Computed values

compound; symmetry; expt.; functional; formation enthalpy [eV/atom]
rhombohedral CaZrB2O6; #148; -; DFT (r2SCAN); -3.17
α-GeSe; #62; formation enthalpy -50.3 kJ/mol (298.15 K, fluorine combustion calorimetry); DFT (r2SCAN); -0.20
LiAuTl; P63/mmc; -; DFT (r2SCAN); -0.30
trigonal BaBi8O (barium bismuth oxide); #164; -; DFT (r2SCAN); -0.52
Hf2La2O7 pyrochlore; -; -; hybrid DFT (HSE06); -3.69
hexagonal V5O4S; #194; -; DFT (r2SCAN); -1.96
trigonal LaGeAsO6; #149; -; hybrid DFT (HSE06); -2.19
orthorhombic Fe3Ge2O8; #64; -; r²SCAN+U; -1.74